First-principles data

An O atom (bonded to 2 In and 1 Ga; 3.71 Å from the defect) at interstitial H (charge -1; as a hydroxyl; nearest metals In at 2.5 Å, In at 2.7 Å, Zn at 2.7 Å, In at 2.7 Å and In at 2.9 Å) in low-density a-InGaZnO4 model with ρ = 5.53 g·cm⁻³ was studied in r²SCAN (remark: such values missed their lab check; a learned potential made the glass; metals trap two of the electrons, and in HSE06 such forms are almost never as stable as charge +1; includes a lasting rearrangement of the glass), where its NQCC C_Q for ¹⁷O equals 5.75 MHz and its quadrupolar asymmetry parameter η_Q equals 0.25.
An O atom (bonded to 3 In and 1 Zn; 3.35 Å from the defect) at an O vacancy (charge +2; the missing O was bonded to 2 In and 2 Zn; nearest metals Zn at 2.4 Å, In at 2.4 Å, In at 2.4 Å, Zn at 2.9 Å and Zn at 3.4 Å) in amorphous In-Ga-Zn oxide (In:Ga:Zn = 1:1:4) was studied in LAK on r2SCAN geometries (remark: such values missed their lab check; a learned potential made the glass), where its NQCC C_Q for ¹⁷O equals -2.37 MHz.
Within LAK on r2SCAN geometries, an O atom (bonded to 2 Ga and 1 Zn at 1.85 to 2.00 Å) in Ga-Zn-O in the amorphous phase (Ga:Zn at. ratio 1:2) (melt-quench model no. 1, without defects) (remark: such values missed their lab check; a learned potential made the glass; the sign means little, as η is near 1) is found to have a NQCC C_Q for ¹⁷O of -5.20 MHz.
An O atom (bonded to 2 In and 2 Zn; 2.27 Å from the defect) at interstitial H (charge +1; as a hydroxyl; nearest metals Zn at 2.3 Å, Zn at 2.5 Å, In at 2.5 Å, In at 2.7 Å and In at 2.9 Å) in amorphous oxide with a metal composition of In:Ga:Zn = 5:1:6 was studied in HSE06 on r2SCAN geometries (remark: such values missed their lab check; a learned potential made the glass), where its NQCC C_Q for ¹⁷O equals -2.60 MHz.
Within r²SCAN, an O atom (bonded to 4 In; to 3 In without the defect; 3.41 Å from the defect) at interstitial H (charge +1; as a hydroxyl; nearest metals In at 2.6 Å, In at 2.8 Å, In at 2.9 Å, In at 3.2 Å and In at 3.3 Å) in In2O3 (amorphous) (remark: such values missed their lab check; a learned potential made the glass; the sign means little, as η is near 1) is found to have a NQCC C_Q for ¹⁷O of 2.89 MHz and a quadrupolar asymmetry parameter η_Q of 0.95.
An O atom (bonded to 2 In and 2 Ga at 1.88 to 2.27 Å) in In-Ga-O in the amorphous phase (In:Ga at. ratio 1:1) (melt-quench model no. 4, without defects) was studied in r²SCAN (remark: such values missed their lab check; a learned potential made the glass), where its NQCC C_Q for ¹⁷O equals -3.35 MHz and its quadrupolar asymmetry parameter η_Q equals 0.48.
An O atom (bonded to 3 In and 1 Ga; to 4 In without the defect; 3.78 Å from the defect) at an O vacancy (charge +2; the missing O was bonded to 3 In and 1 Ga; nearest metals In at 2.2 Å, In at 2.3 Å, In at 2.4 Å, Ga at 2.4 Å and In at 3.1 Å) in amorphous In-Ga-Zn oxide (In:Ga:Zn = 4:1:1) was studied in HSE06 on r2SCAN geometries (remark: such values missed their lab check; a learned potential made the glass), where its NQCC C_Q for ¹⁷O equals -2.42 MHz.
Within r²SCAN, an O atom (bonded to 4 In; to 3 In without the defect; 2.70 Å from the defect) at interstitial H (charge -1; as H on metal; nearest metals In at 1.8 Å, In at 2.7 Å, In at 2.7 Å, In at 3.1 Å and In at 3.1 Å) in amorphous In-Ga-Zn oxide (In:Ga:Zn = 10:1:1) (remark: such values missed their lab check; a learned potential made the glass; usually not the lowest form at this charge) is found to have a NQCC C_Q for ¹⁷O of -3.25 MHz and a quadrupolar asymmetry parameter η_Q of 0.42.
Within HSE06 on r2SCAN geometries, an O atom (bonded to 1 In and 3 Zn; 2.74 Å from the defect) at an O vacancy (charge 0; the missing O was bonded to 1 In and 3 Zn; nearest metals Zn at 1.6 Å, Zn at 1.8 Å, In at 1.9 Å, Zn at 3.1 Å and Zn at 3.2 Å) in amorphous In-Zn oxide (In:Zn = 1:3) (remark: such values missed their lab check; a learned potential made the glass; it may ionize in a larger cell) is found to have a NQCC C_Q for ¹⁷O of -2.03 MHz.
An O atom (bonded to 3 In at 2.06 to 2.10 Å) in In-Ga-O in the amorphous phase (In:Ga at. ratio 3:1) (melt-quench model no. 4, without defects) was studied in LAK on r2SCAN geometries (remark: such values missed their lab check; a learned potential made the glass), where its NQCC C_Q for ¹⁷O equals 4.04 MHz.
Within LAK on r2SCAN geometries, an O atom (bonded to 1 In and 2 Ga at 1.81 to 2.20 Å) in amorphous oxide with a metal composition of In:Ga:Zn = 1:2:1 (melt-quench model no. 4, without defects) (remark: such values missed their lab check; a learned potential made the glass) is found to have a NQCC C_Q for ¹⁷O of -3.67 MHz.
Within HSE06 on r2SCAN geometries, an O atom (bonded to 4 Zn; 3.80 Å from the defect) at interstitial H (charge -1; as H on metal; nearest metals Zn at 1.7 Å, Zn at 1.7 Å, Ga at 2.6 Å, Zn at 2.7 Å and Ga at 3.0 Å) in amorphous oxide with a metal composition of In:Ga:Zn = 1:3:6 (remark: such values missed their lab check; a learned potential made the glass; usually not the lowest form at this charge) is found to have a NQCC C_Q for ¹⁷O of 3.20 MHz.
An O atom (bonded to 1 In and 3 Zn; 3.52 Å from the defect) at interstitial H (charge +1; as a hydroxyl; nearest metals Ga at 2.3 Å, Zn at 2.4 Å, Zn at 2.5 Å, Zn at 2.6 Å and In at 3.1 Å) in amorphous oxide with a metal composition of In:Ga:Zn = 1:1:2 was studied in HSE06 on r2SCAN geometries (remark: such values missed their lab check; a learned potential made the glass), where its NQCC C_Q for ¹⁷O equals 2.41 MHz.
Within HSE06 on r2SCAN geometries, an O atom (bonded to 3 In and 1 Zn at 2.02 to 2.22 Å) in amorphous oxide with a metal composition of In:Ga:Zn = 3:1:1 (melt-quench model no. 3, without defects) (remark: such values missed their lab check; a learned potential made the glass) is found to have a NQCC C_Q for ¹⁷O of 2.32 MHz.
Within HSE06 on r2SCAN geometries, an O atom (bonded to 2 In and 2 Zn; 3.83 Å from the defect) at an O vacancy (charge +2; the missing O was bonded to 2 In and 2 Zn; nearest metals In at 2.2 Å, Zn at 2.3 Å, Zn at 2.4 Å, In at 2.6 Å and Zn at 3.4 Å) in amorphous In-Zn oxide (In:Zn = 1:2) (remark: such values missed their lab check; a learned potential made the glass; includes a lasting rearrangement of the glass; the sign means little, as η is near 1) is found to have a NQCC C_Q for ¹⁷O of 4.22 MHz.
Within HSE06 on r2SCAN geometries, an O atom (bonded to 2 In and 2 Ga; to 3 In and 1 Ga without the defect; 3.23 Å from the defect) at interstitial H (charge -1; as a hydroxyl; nearest metals Ga at 2.4 Å, Zn at 2.6 Å, Ga at 2.6 Å, Ga at 2.6 Å and In at 2.9 Å) in amorphous oxide with a metal composition of In:Ga:Zn = 2:1:1 (remark: such values missed their lab check; a learned potential made the glass; the structure isn't a minimum in HSE06; metals trap two of the electrons, and in HSE06 such forms are almost never as stable as charge +1; includes a lasting rearrangement of the glass) is found to have a NQCC C_Q for ¹⁷O of -3.15 MHz.